Computed values

Al1 Au2 Ca2, (100) slab, thickness t ≈ 15 Å (ordered-cell indices), Hg substitution at the outermost Au sites | N12 | density of states within about 0.2 eV of the Fermi level 0.564 states/eV per atom